Calculated properties

crystal, case, functional, remark, result
clean AlN(10-10), "reaction In (adatom) + Al (top layer) → In (top layer) + Al (adatom) (incorporation of an adatom), 1.23 nm² cell", ωB97M-V//r2SCAN+rVV10, not checked against measurements; includes a rearrangement of the surface, incorporation energy (negative if favorable) 2.35 eV
"clean Si(001)-2×1, strained by +3.0% in its plane", "reaction Sb (adatom) + Si (top layer) → Sb (top layer) + Si (adatom) (incorporation of an adatom), 2.51 nm² cell", r2SCAN+rVV10, not checked against measurements; a bare dimer is flat rather than buckled in some state; on this stretched face a flat dimer may be lower, incorporation energy (negative if favourable) -0.28 eV
clean (110) face of GaAs, "reaction P (adatom) + As (top layer) → P (top layer) + As (adatom) (incorporation of an adatom), surface cell area 1.35 nm²", RPBE//r2SCAN+rVV10, not checked against measurements, incorporation energy (negative if favorable) -0.16 eV
clean (110) face of GaAs, "reaction Al (adatom) + Ga (top layer) → Al (top layer) + Ga (adatom) (incorporation of an adatom), surface cell area 1.35 nm²", RPBE//r2SCAN+rVV10, not checked against measurements; includes a rearrangement of the surface, incorporation energy (negative if favorable) -0.64 eV